{"compound": "HfTi2SiO8", "space_group": "Imm2, #44", "system": "in the HfTi2GeO8 lattice", "method": "hybrid DFT (HSE06)", "theoretical band gap [eV]": 3.3}